Calculated properties

- OH-terminated α-cristobalite SiO$_{2}$(101) with 4.9 single Si-OH groups per nm², band of the O-H stretch of weakly hydrogen-bonded OH bonded to Si (one mode per cell) at the reacting site before the step O-SiMe3* + SiH(NMe2)3 → O-SiH(NMe2)2* + SiMe3(NMe2) (earlier: SiMe3(NMe2) binds at O-H and loses NMe2 as HNMe2), supercell cross-section 1.6 nm²: r2SCAN+rVV10 avg. bond length (stretching bonds) 0.968 Å, Cartesian force constant of the bonded pair projected onto the bond axis 47.1 eV/Å², d$_{HB}$(H···O) 2.30 Å